DFT results

Within r2SCAN meta-GGA, RaSrGa4O8 in Imm2 is found to have an electron effective mass along [001] of 0.33 m_e, a b-axis electron effective mass of 0.35 m_e and an effective electron mass in the a direction of 0.39 m_e.
AlBr6NaTl2 in P-3m1 was studied in r2SCAN+rVV10, where its ab-plane effective electron mass equals 0.53 m_e and its electron effective mass along [001] equals 1.2 m_e.
C13H11BrF3NO4 in P-1 was studied in r2SCAN+rVV10, where its effective electron mass at 20° to the [1−10] direction equals 5.3 m_e, its effective electron mass at 12° to the [110] direction equals 12 m_e and its effective electron mass at 9° to the ab-plane normal equals 31 m_e.
CuO6PoRa2 in I4/mmm was studied in r2SCAN meta-GGA, where its ab-plane effective electron mass equals 0.49 m_e and its electron effective mass along [001] equals 0.38 m_e.
Within r2SCAN meta-GGA, Fr2In4O7 in P-31m is found to have an ab-plane effective electron mass of 0.24 m_e and an electron effective mass along [001] of 0.22 m_e.
Within r2SCAN meta-GGA, Ge3Nd4S12 in R3c is found to have an ab-plane effective electron mass of 4.7 m_e and an electron effective mass along [001] of 2.0 m_e.
Within r2SCAN+U, CrLaO6SnSr in Pc is found to have a b-axis electron effective mass of 0.91 m_e, a conduction-band effective mass normal to the (001) plane of 0.96 m_e and an effective electron mass in the a direction of 1.0 m_e.
BH3Li in C2/m was studied in r2SCAN meta-GGA, where its conduction-band effective mass normal to the (001) plane equals 0.47 m_e, its b-axis electron effective mass equals 0.58 m_e and its effective electron mass in the a direction equals 1.0 m_e.
Ag2CdS3SeSn in Cm was studied in r2SCAN+rVV10, where its effective electron mass in the a direction equals 0.11 m_e, its b-axis electron effective mass equals 0.12 m_e and its conduction-band effective mass normal to the (001) plane equals 0.14 m_e.
Within r2SCAN meta-GGA, Li2N4WZr in Pmn2_1 is found to have an electron effective mass along [001] of 0.75 m_e, an effective electron mass in the a direction of 1.1 m_e and a b-axis electron effective mass of 3.3 m_e.
C16H16N2O4Zn in P2/c was studied in r2SCAN+rVV10, where its electron eff. mass (27° off the (100) normal) equals 2.8 m_e, its b-axis electron effective mass equals 5.0 m_e and its effective electron mass at 6° to the [10−1] direction equals 30 m_e.
AlRbS4Th in P2_1/m was studied in r2SCAN+rVV10, where its b-axis electron effective mass equals 1.2 m_e, its effective electron mass at 18° to the [10−1] direction equals 1.2 m_e and its m_e* along [101] equals 3.7 m_e.
Within r2SCAN+rVV10, AsBPbS4 in P2_1 is found to have a b-axis electron effective mass of 0.37 m_e, an electron mass 7° off the c-axis of 0.58 m_e and an electron eff. mass (7° off the (100) normal) of 0.95 m_e.
Within r2SCAN+rVV10, AuBr2S2 in P-1 is found to have an effective electron mass at 19° to the ab-plane normal of 0.52 m_e, an effective electron mass at 16° to the [1−10] direction of 1.1 m_e and an effective electron mass at 12° to the [110] direction of 9.4 m_e.
C15H19NO in P-1 was studied in r2SCAN+rVV10, where its electron effective mass m_e* at 3° from a equals 2.9 m_e and its electron effective mass along [001] equals 10 m_e.
At4K2Pd in P4/mmm was studied in r2SCAN+rVV10, where its ab-plane effective electron mass equals 0.32 m_e and its electron effective mass along [001] equals 3.4 m_e.
CrCsO8W2 in P-3m1 was studied in r2SCAN+U, where its ab-plane effective electron mass equals 2.2 m_e.
yttrium trifluoride (YF3) in P-3c1 was studied in r2SCAN meta-GGA, where its ab-plane effective electron mass equals 14 m_e and its electron effective mass along [001] equals 4.3 m_e.
Mg7N6Si in Ibam was studied in r2SCAN meta-GGA, where its electron effective mass along [001] equals 0.26 m_e, its effective electron mass in the a direction equals 0.30 m_e and its b-axis electron effective mass equals 0.30 m_e.
Within r2SCAN meta-GGA, KGaCr2O8 in C2/m is found to have an electron effective mass m_e* at 5° from a of 2.8 m_e, a b-axis electron effective mass of 2.8 m_e and an effective electron mass at 5° to the ab-plane normal of 12 m_e.
Within r2SCAN meta-GGA, Sr5(BO3)3F in Pnma is found to have an effective electron mass in the a direction of 0.49 m_e, a b-axis electron effective mass of 0.56 m_e and an electron effective mass along [001] of 0.61 m_e.
VF5 in Pnma was studied in r2SCAN+rVV10, where its b-axis electron effective mass equals 2.2 m_e and its effective electron mass in the a direction equals 10 m_e.
Mn5O12Si3 in I4_1/a was studied in r2SCAN+U, where its ab-plane effective electron mass equals 9.8 m_e and its electron effective mass along [001] equals 21 m_e.
Within r2SCAN+rVV10, K2MgTe4Th in P2/m is found to have a b-axis electron effective mass of 0.44 m_e, a m_e* along [101] of 0.64 m_e and an effective electron mass at 6° to the [10−1] direction of 12 m_e.
Mo6PaS8 in R-3 was studied in r2SCAN meta-GGA, where its ab-plane effective electron mass equals 4.0 m_e and its electron effective mass along [001] equals 5.0 m_e.
SrAs in P-62m was studied in r2SCAN+rVV10, where its ab-plane effective electron mass equals 1.1 m_e and its electron effective mass along [001] equals 0.088 m_e.
Within r2SCAN+rVV10, C19H11Cl2MnN3 in P-1 is found to have an effective electron mass at 2° to the [101] direction of 1.1 m_e, an effective electron mass at 18° to the [1−1−1] direction of 15 m_e and an effective electron mass at 6° to the [110] direction of 25 m_e.
Within r2SCAN meta-GGA, GeLi2O4Pb in Pmn2_1 is found to have an electron effective mass along [001] of 0.39 m_e, an effective electron mass in the a direction of 0.87 m_e and a b-axis electron effective mass of 1.4 m_e.
Within r2SCAN+rVV10, BRbSe3Tl2 in P2_1/m is found to have a b-axis electron effective mass of 0.27 m_e, an effective electron mass at 11° to the [101] direction of 1.0 m_e and an effective electron mass at 23° to the [10−1] direction of 1.8 m_e.
Li3AlSb2 in Ibam was studied in r2SCAN meta-GGA, where its b-axis electron effective mass equals 0.28 m_e, its effective electron mass in the a direction equals 0.41 m_e and its electron effective mass along [001] equals 0.48 m_e.
Within r2SCAN+rVV10, ErP2Se6Tl in P2_1 is found to have an electron effective mass m_e* at 17° from a of 1.0 m_e, a b-axis electron effective mass of 1.6 m_e and an effective electron mass at 17° to the ab-plane normal of 2.5 m_e.
C14H16CuN8O10 in P-1 was studied in r2SCAN+rVV10, where its m_e* along [1−11] equals 1.7 m_e and its effective electron mass at 16° to the [10−1] direction equals 25 m_e.